| Crystal | Space group | Case | Theory | Result | measured |
|---|---|---|---|---|---|
| monoclinic Sc2Te2ClBr | Cm, No. 8 | - | vdW-DF-cx | hole mass (harmonic mean over directions) 0.759 m_e | - |
| orthorhombic scandium tantalum phosphide (Sc4TaP5) | Immm, No. 71 | - | GGA-PBEsol | formation energy -1.4 eV per atom | - |
| tetragonal MgScZr intermetallic | I4mm, No. 107 | - | MACE-MPA-0 (machine-learned potential) | lowest optical phonon at the zone centre (negative if imaginary) 159.3 cm⁻¹ | - |
| orthorhombic lead(II) chloride | - | +1.5% shear deformation between [010] and [100] | DSH | calculated smallest direct gap 5.801 eV | unstrained PbCl2 (orthorhombic, Pnma): band gap 4.86 eV (5 K, from n=1 and n=2 excitons, assumed hydrogenic, exciton series) |
| cubic MnRhCoAl intermetallic | F-43m, No. 216 | - | HSE12s | calculated band gap 0.0 eV | - |
| hexagonal zirconium nickel germanide (ZrNi2Ge) | P6_3/mmc, No. 194 | - | SevenNet-0 (machine-learned potential) | elastic constant C44 40.95 GPa; Poisson's ratio (Hill average) 0.371; longitudinal speed of sound in a polycrystal 5.098 km/s; transverse speed of sound in a polycrystal 2.306 km/s; elastic Debye temperature 316.9 K | - |
| orthorhombic beryllium mercury zinc selenide (BeHgZn3Se5) | Imm2, No. 44 | - | GGA-PBEsol | bulk modulus 65 GPa | - |
| tetragonal Hf2Cu2GaSiAs2 | P-4m2, No. 115 | - | PET-OMat-S (machine-learned potential) | lowest optical phonon at the zone centre (negative if imaginary) 71.46 cm⁻¹ | - |
| tetragonal potassium aluminum hydride (K2AlH5) | P4/mmm, No. 123 | - | DSH | calculated smallest direct gap 5.293 eV | - |
| orthorhombic aluminum tetraoxycarbide | Cmc2_1, No. 36 | +2% biaxial strain in (001), no Poisson relaxation | GGA-PBEsol | calculated band gap 3.6 eV | - |
| orthorhombic zirconium palladium silicide (ZrPdSi) | Pnma, No. 62 | biaxial ε_∥ = +3%, (001) plane | HISS | energy relative to the unstrained cell 28.85 meV/atom; mean in-plane stress, positive in tension 8.844 GPa | - |
| tetragonal barium strontium tin oxide (Ba2SrSn2O7) | I4/mmm, No. 139 | - | rigid-ion Morse (force field) | shear modulus (Hill average) 59.05 GPa; Young's modulus (Hill average) 151.8 GPa; elastic constant C11 223.2 GPa; elastic constant C12 72.31 GPa; elastic constant C13 65.21 GPa; elastic constant C33 207.5 GPa | - |
| TaRu2Al2Ge | I4/mmm | - | MS0 | density of states within about 0.4 eV of the Fermi level 0.395 states/eV per atom | - |
| tetragonal WRhNiAg intermetallic | P4mm, No. 99 | - | GGA-PBEsol | density 13.50 g/cm³; mean distance to the nearest neighbour 2.600 Å; lattice constant a 2.666 Å; lattice constant c 7.844 Å; mean distance from the W site to its 12 nearest neighbours 2.722 Å | - |
| monoclinic zirconium trisulfide | P2_1/m, No. 11 | uniaxial strain ∥ [001]: -0.75% | SCAN+rVV10 | calculated smallest direct gap 1.517 eV | unstrained ZrS3 (ZrSe3 type, P21/m): smallest direct gap 2.57 eV (single crystal, E perpendicular to b, optical absorption) |
| monoclinic magnesium cadmium mercury phosphide (MgCdHg4P4) | C2/m, No. 12 | - | r²SCAN | density 7.975 g/cm³; mean distance to the nearest neighbour 2.578 Å; lattice constant a 15.82 Å; lattice constant b 4.035 Å; lattice constant c 7.698 Å; β of the conventional cell 115.8 ° | - |